Simulation summary

We ran r2SCAN + spin-orbit coupling on barium zinc bismuth arsenide (Ba2ZnBiAs) (P21/m, monoclinic) (remark: The undoped crystal's own electrons and holes change the coefficient by 10 μV/K or more up to 10¹⁸ per cm³ at 600 K and up to 10¹⁹ at 900 K, and the second set's often at heavier doping and lower temperature too. Those values hang on the gap, and on giving electrons and holes the same relaxation time. r2SCAN usually makes a gap too narrow. HSE06 gives these bands a gap of 0.57 eV) and found that its zero-doping Seebeck coefficient at 300 K in the third most conductive principal direction is 31 μV/K.

When Ag4TiSe4 (I-42m) is calculated with HSE06 + spin-orbit coupling, the Seebeck coefficient α at 900 K without doping is 378 μV/K.

We ran HSE06 + spin-orbit coupling on lutetium aluminum carbide (LuAl3C3) (P63/mmc, hexagonal) and found that its undoped thermopower at 300 K with ∇T along a is -861 μV/K and its intrinsic c-axis thermopower at 300 K is 768 μV/K.

We ran HSE06 + spin-orbit coupling on BaCdSbF (P4/nmm) and found that its Seebeck coefficient α at 300 K without doping is -364 μV/K.

We ran HSE06 + spin-orbit coupling on iridium zinc boride (Ir2ZnB2) (I4/mmm, tetragonal) and found that its Seebeck coefficient α at 300 K without doping is 17 μV/K, its Seebeck coefficient α at 600 K without doping is 21 μV/K and its Seebeck coefficient α at 900 K without doping is 19 μV/K.

We ran r2SCAN + spin-orbit coupling on Mg4TeSe3 (R3m, rhombohedral) and found that its undoped thermopower at 900 K with ∇T along a is -399 μV/K and its intrinsic c-axis thermopower at 900 K is -1221 μV/K.